We ran RPBE on interphase-boundary diffusion of S along coincidence-matched Rh(111)/Ta-terminated WC-prototype TaN(0001) (matched at 16:13 surface cells, rotated by 13.9°, TaN strained by 1.5% and 1.5%) (remark: the same calculation in r2SCAN missed its lab check; an idealized interface; may depend on the cell's width) and found that its segregation energy, E$_{seg}$, with respect to the most stable bulk site in Rh (negative for attraction) is -0.58 eV.

When Sn at the Σ3 (111)[1-10] symmetric tilt grain boundary (coherent twin) in fcc Rh (1.33 solute atoms per nm²) is calculated with RPBE (remark: the same calculation in r2SCAN missed its lab check; the solute's site lies off the boundary plane), the minimum segregation energy over all sites, relative to the most stable bulk Rh site (negative if bound) is -0.03 eV.